{"compound": "ZnInGa5", "space_group": "P4/mmm, tetragonal", "method": "r2SCAN", "resistivity times mean free path along worst axis [×10⁻¹⁶ Ω m²]": 9.61}
{"compound": "Y4CuSe3", "space_group": "Cmmm, orthorhombic", "method": "r2SCAN", "resistivity times mean free path along worst axis [×10⁻¹⁶ Ω m²]": 27.5, "spin polarisation of current [%]": -1}
{"compound": "Sc2HfS4", "space_group": "Cmmm, orthorhombic", "method": "r2SCAN", "resistivity times mean free path along worst axis [×10⁻¹⁶ Ω m²]": 19.5}
{"compound": "ScTi2GaC", "space_group": "P4/mmm, tetragonal", "method": "r2SCAN", "resistivity times mean free path along worst axis [×10⁻¹⁶ Ω m²]": 15.4}
{"compound": "La2Au3ZnIn4", "space_group": "P-4m2", "method": "r2SCAN", "resistivity times mean free path along worst axis [×10⁻¹⁶ Ω m²]": 21.7}
{"compound": "Y4N3", "space_group": "I4/mmm", "method": "r2SCAN", "resistivity times mean free path along worst axis [×10⁻¹⁶ Ω m²]": 27.0}
{"compound": "Ca2Ag3Sn2", "space_group": "C2/m, monoclinic", "method": "r2SCAN", "resistivity times mean free path along worst axis [×10⁻¹⁶ Ω m²]": 50.5}
{"compound": "MnIr5Al4", "space_group": "P4/mmm, tetragonal", "method": "r2SCAN", "resistivity times mean free path along worst axis [×10⁻¹⁶ Ω m²]": 195}
{"compound": "Y3ZrIr8", "space_group": "R3m", "method": "r2SCAN", "resistivity times mean free path along worst axis [×10⁻¹⁶ Ω m²]": 21.8}
{"compound": "Nb5S8", "space_group": "C2/m, monoclinic", "method": "r2SCAN+rVV10", "resistivity times mean free path along worst axis [×10⁻¹⁶ Ω m²]": 113}
{"compound": "Hg4CdF12", "space_group": "I4/mmm", "method": "r2SCAN", "resistivity times mean free path along worst axis [×10⁻¹⁶ Ω m²]": 47.4}
{"compound": "Li2Cu2HfTe4", "space_group": "C2/m, monoclinic", "method": "r2SCAN+rVV10", "resistivity times mean free path along worst axis [×10⁻¹⁶ Ω m²]": 616}
{"compound": "Rh5Ge3", "space_group": "Pbam, orthorhombic", "method": "r2SCAN", "resistivity times mean free path along worst axis [×10⁻¹⁶ Ω m²]": 29.4}
{"compound": "Cu3Ag3Zn2", "space_group": "Amm2, orthorhombic", "method": "r2SCAN", "resistivity times mean free path along worst axis [×10⁻¹⁶ Ω m²]": 11.1}
{"compound": "CaPd2", "space_group": "P63/mmc, hexagonal", "method": "r2SCAN", "resistivity times mean free path along worst axis [×10⁻¹⁶ Ω m²]": 36.3}
{"compound": "La3Mg7In2", "space_group": "R-3m, rhombohedral", "method": "r2SCAN", "resistivity times mean free path along worst axis [×10⁻¹⁶ Ω m²]": 21.0}